Simulation summary

[vdW-DF-cx] PbPo in Fm-3m, No. 225, neutral point defect Pb_Po, 32-atom cell, Po-rich growth conditions (remark: doubtful: it includes the strain energy of another functional's geometry): ΔEf = 2.31 eV
[PET-MAD-S 1.6 (machine-learned potential)] Sn3Ge3Si in P1, neutral Si vacancy (site 1 of 2), 42-atom cell, from the pure elements: ΔEf = 1.67 eV
[DFT (PBEsol)] ScIn6GaN8 in C2/m, No. 12, neutral point defect V_N (site 3 of 4), relative to the pure elements, supercell of 32 atoms: ΔEf = 1.90 eV
[DFT-LDA] In3GaAs3Sb in Amm2, No. 38, neutral point defect Ga_In (next to 4 As), relative to the pure elements, supercell of 32 atoms (remark: doubtful: it includes the strain energy of another functional's geometry): ΔEf = 0.16 eV
[PET-OMat-S (machine-learned potential)] Hf2ZnC in R-3m, No. 166, neutral point defect V_C, relative to the pure elements, supercell of 28 atoms: ΔEf = 2.99 eV
[SevenNet-0 (machine-learned potential)] LaBi2O4I in P4/mmm, No. 123, neutral point defect V_I, relative to the pure elements, supercell of 32 atoms: ΔEf = 1.23 eV
[DFT (r2SCAN)] Bi in P63/mmc, neutral Bi interstitial, 32-atom cell, from the pure elements: ΔEf = 0.77 eV
[r²SCAN+SOC] Sc6PtSn2 in P31m, No. 157, neutral point defect Pt_i, relative to the pure elements, supercell of 27 atoms (remark: doubtful: it includes the strain energy of another functional's geometry): ΔEf = -0.74 eV
[PET-OMAD-S (machine-learned potential)] Ag4CuIn in P4/mmm, No. 123, neutral point defect V_Cu, relative to the pure elements, supercell of 24 atoms: ΔEf = 0.51 eV
[DFT (r2SCAN)] La6IrP2Se3 in P-1, No. 2, neutral point defect H_i, relative to the pure elements, supercell of 36 atoms: ΔEf = -0.51 eV
[DFT (PBEsol)] Rb4NiO4 in C2/m, No. 12, neutral point defect V_Ni, relative to the pure elements, supercell of 36 atoms (remark: doubtful): ΔEf = 5.42 eV
[SevenNet-0 (machine-learned potential)] FeIr4Co3 in I4/mmm, No. 139, neutral point defect Ir_Co (next to 4 Fe and 8 Ir), relative to the pure elements, supercell of 32 atoms: ΔEf = -0.06 eV